antipolar orthorhombic (Pbca) ZrO2 with La on 6.25% of the cation sites and compensating vacancies on 1.56% of the O sites, clamped to the polar phase's (001) plane at -1% biaxial strain, in its own lowest orientation, one quasi-random Zr30La2O63 cell by r2SCAN+rVV10 => effective coordination number (ECN) of La 6.6, mean La bond length 2.388 Å, effective coordination number (ECN) of Zr 6.7, mean Zr bond length 2.143 Å, effective coordination number (ECN) of O 3.4, mean O bond length 2.146 Å
polar orthorhombic (Pca21) ZrO2 with La on 9.38% of the cation sites and V on 9.38% of the cation sites, cell and ions relaxed to zero stress, single Zr26La3V3O64 SQS cell by r2SCAN+rVV10 (remark: the polar phase is strongly distorted) => effective coordination number (ECN) of La 6.8, mean La bond length 2.391 Å, effective coordination number (ECN) of Zr 6.2, mean Zr bond length 2.131 Å, effective coordination number (ECN) of V 4.4, mean V bond length 1.805 Å